[rev-vdW-DF2//r2SCAN+rVV10] α-cristobalite SiO₂(101) terminated by 4.9 non-geminal single silanol groups per nm², reaction O-GaEt2* + H2O + H2O → O-GaEt(OH)* + C2H6 + H2O (co-reactant's ligand exchange; following O-H* + GaEt3 → O-GaEt2* + C2H6; the grafted Ga is bonded to one O and one OH of the surface), 1.63 nm² slab cell (remark: not checked against measurements): co-adsorption energy of both molecules before reaction (negative if bound) = -1.36 eV, reaction energy (from the separated reactants to the separated products) = -0.66 eV, reaction energy (from the separated reactants to the separated products, at the best site found) = -1.10 eV, reaction energy (from the separated reactants to the adsorbed products, before desorption) = -1.04 eV, desorption energy of both gaseous products = 0.37 eV
[HSE06-D3(BJ)//r2SCAN+rVV10] Si(100)-(2×1):H with one H on each dimer atom, etch step (*Ge)(*Si)(*SiH)SiF + HF(g) + H2O(g) → (*Si)(*SiH)SiF2 + *GeH + H2O(g) (HF breaking the Si-Ge back bond, with H2O as the proton's relay; Ge in place of one of the site's Si neighbours), lateral cell area of 1.18 nm² (remark: not checked against measurements): co-adsorption energy of both molecules before reaction (negative if bound) = -0.79 eV, reaction energy (from the separated reactants to the separated products) = -0.50 eV, reaction energy (from the separated reactants to the adsorbed products, before desorption) = -0.81 eV, desorption energy of the gaseous product = 0.31 eV